DFT results

monoclinic zirconium(IV) oxide (P21/c, monoclinic), defect pair of nitrogen replacing oxygen and fluorine replacing oxygen, charge +1, spin 1/2, on the O site with 3 Zr at a mean 2.09 Å and the O site with 3 Zr at a mean 2.09 Å, about C1 symmetry, nucleus: Zr with 6 O at 2.06 to 2.30 Å and 1 N at 2.15 Å, 2.15 Å from the atom with the most spin / HSE06 hybrid DFT (remark: this charge is never the stable one) / quadrupole interaction constant eQV_zz/h for zirconium-91: -22.7 MHz / η_EFG: 0.39 / Voronoi atomic spin population ρ: 0.006 electrons / net s-electron spin within the atom's projector augmented-wave sphere: -0.002 electrons / d contribution to the site's PAW-sphere spin magnetisation: -0.001 electrons / f-orbital spin population in the atom's PAW sphere: 0.001 electrons
hafnium zirconate (HfZrO4) (Pc, monoclinic), defect pair of aluminum replacing zirconium and aluminum replacing hafnium, polar orthorhombic phase, Hf and Zr in alternate (001) planes, charge -1, spin 1/2, about C1 symmetry, nucleus: Zr with 7 O at 2.01 to 2.40 Å, 2.4 Å from the atom with the most spin / r2SCAN on HSE06 geometries (remark: this charge is never the stable one) / quadrupole interaction constant eQV_zz/h for zirconium-91: -49.2 MHz / Voronoi atomic spin population ρ: -0.007 electrons